Crystal; Space group; System; Theory; Remark; Result
loss of one H atom from adsorbed CH3OH to the Mo(321) surface, leaving CH3O* and H*, at a CH2CHCH2 precoverage of 2.7 per nm²; -; slab area 1.11 × 10⁻¹⁴ cm² per cell; optB88-vdW//rev-vdW-DF2; "the same calculation in rev-vdW-DF2 missed its lab check on clean surfaces' barriers; the layer rearranges into a higher form than its reference, and a lower one may exist"; reverse activation barrier from the separately adsorbed products 1.81 eV
fluorinated monoclinic HfO2(001), with 7.6 bridging F per nm²; -; "surface Hf atom (bonded to 4 O and 2 F, and to F of the adsorbate; 0.9 Å below the adsorbate-free surface's top heavy atom) beside intact adsorbed SiF4, coverage 0.95 per nm²"; r2SCAN+rVV10; "one of several forms of this termination; the surface is metastable, as it has a lower form; at best metastable, as a reacted form is lower"; "shortest bond length Hf-O 1.92 Å; longest bond length Hf-O 2.36 Å; shortest bond length Hf-F 2.10 Å; longest bond length Hf-F 2.16 Å; bond length Hf-F (to the adsorbate) 2.28 Å"
ferroelectric t-PbZr0.5Ti0.5O3(001) (P4mm) between (001)-oriented gold plates with no voltage across them; -; 16 cation planes thick, ending in (Zr,Ti)O2 below and PbO above, ordered alloy, fcc Au strained to fit the film, abrupt single-domain model, polarized away from the top interface, planes counted from the interface that the polarization points away from; r2SCAN+rVV10; not checked against measurements; "density of states at the Fermi level in cation plane 1 0.029 per eV per cation; density of states at the Fermi level in cation plane 2 0.0077 per eV per cation; density of states at the Fermi level in cation plane 3 0.0010 per eV per cation; density of states at the Fermi level in cation plane 4 0.00047 per eV per cation; density of states at the Fermi level in cation plane 5 3.9e-05 per eV per cation; density of states at the Fermi level in cation plane 6 2.8e-05 per eV per cation"
reaction Al(N(CH3)2)(Me-amd)* → Al(Me-amd)* + N(CH3)2* on Al-terminated NiAl(100); -; Me-amd: N,N'-dimethylacetamidinate; rev-vdW-DF2; this method puts whole depositions too far uphill; reaction energy (each species adsorbed separately) -0.25 eV
amorphous In-Ga-Zn oxide (In:Ga:Zn = 4:1:1); -; O atom (bonded to 2 In and 1 Ga at 1.94 to 2.13 Å), defect-free, quenched sample 5; LAK on r2SCAN geometries; "such values missed their lab check; a learned potential made the glass"; quadrupole coupling C_Q of ¹⁷O 5.45 MHz
non-crystalline GeSe2; -; reaction Ge-Se + HCl → Ge-Cl + H-Se of one molecule with one Ge-Se bond, single typical site: bond length 2.35 Å, Ge under attack with 4 Se neighbors, departing Se with 2 Ge neighbors and a bond angle of 107°; PBE0-D3(BJ) on r2SCAN+rVV10 geometries; "the same calculation in r2SCAN+rVV10 missed its lab check on reaction energies; a learned potential made the glass"; reaction energy (from the free gas and the empty glass, negative if favourable) 0.42 eV
BN; F-43m; Si on B's site next to a vacancy of N, charge +1, spin 1/2, about Cs symmetry, nucleus: B with 4 N at 1.54 to 1.57 Å, 2.54 Å from the atom with the most spin, mean of 2 alike; DFT-HSE06; -; "quadrupole coupling eQVzz/h of ¹¹B -0.27 MHz; field-gradient asymmetry η 0.42; net spin on the atom (in its Voronoi cell) 0.004 electrons; net s spin on the atom (in its PAW sphere) 0.001 electrons; net p spin on the atom (in its PAW sphere) 0.001 electrons"
amorphous indium gallium oxide with an atomic In:Ga ratio of 2:1; -; "O atom (bonded to 2 In and 1 Ga; to 2 In and 2 Ga without the defect; 2.08 Å from the defect) at an O vacancy with one H 2.6 Å away (charge -1; as H on metal; the missing O was bonded to 2 In and 1 Ga; the metals nearest to the vacant site are In at 1.4 Å, In at 1.9 Å, Ga at 2.2 Å, In at 3.4 Å and In at 3.4 Å)"; DFT-r2SCAN; "not checked against measurements; a learned potential made the glass; metals trap two of the electrons, and in HSE06 such forms are almost never as stable as charge +1; without the cell's charged background, about 0.2 eV higher per unit of positive charge; with the core hole its sign may differ"; "initial-state O 1s binding-energy shift (relative to its element's mean in the defect-free film) -0.61 eV; initial-state O 1s binding-energy shift (relative to the same atom without the defect) -0.10 eV"
the aqueous oxidation of the Si-Si bond of Si(SiH3)2(OH)-SiH3 (a cluster model of silicon) by H2O2 with H3O⁺; -; 3 further explicit waters, etchant at 1 mol/L, its parts already together, an alternative to the lowest path found, multistep oxidation; ωB97M-V/C-PCM//B3LYP-D4; this method missed its lab check; Gibbs energy barrier at 25 °C (largest rise from the reactants or any minimum reached first) 131.6 kJ/mol
amorphous silicon oxycarbide with 9% C and no H (modelled as Si42C10O64); -; reaction Si-C + HCl → Si-Cl + H-C of one molecule with one Si-C bond, at one 1.89 Å bond picked as typical, with the attacked Si bonded to 3 O and 1 C, and the leaving C to 4 Si at angles of 107°, 114° and 117° to the bond, in the product; r2SCAN+rVV10; the glass is a bond-switching model; "distance from the attacked Si to the leaving C 3.10 Å; distance from the attacked Si to the molecule's Cl 2.12 Å; distance from the molecule's Cl to the transferred H 2.43 Å; distance from the leaving C to the transferred H 1.08 Å"
(0001)-oriented α-Al2O3 with a hydroxylated surface (15.3 bridging OH sites/nm²); -; "band of the rock of CH3 bonded to Si (mixed with the antisymmetric Si-C stretch of CH3 bonded to Si; the 3rd highest in wavenumber of 3 such; 2 modes per cell) at the reacting site before the step O-SiMe3* + TiCl4 → O-TiCl3* + SiMe3Cl (earlier: SiMe3(NMe2) binds at O-H and loses NMe2 as HNMe2), computational cell 1.4 nm² in area"; DFT-PBEsol; "not checked against measurements; rough, from few k-points"; infrared intensity (per cell, summed over both in-plane directions) 40 km/mol
zircon (ZrSiO4); -; pair made of an interstitial H atom and an interstitial H atom, charge -1, spin 1/2, about C1 symmetry, nucleus: O with 1 Si at 1.61 Å and 2 Zr at 2.22 to 2.23 Å, 2.23 Å from the atom with the most spin; DFT-HSE06; this charge is never the stable one; "principal ¹⁷O hyperfine value (smallest in size) 3.54 MHz; principal ¹⁷O hyperfine value (middle in size) 5.69 MHz; principal ¹⁷O hyperfine value (largest in size) 6.58 MHz; core-polarization part of the isotropic ¹⁷O hyperfine coupling -0.49 MHz"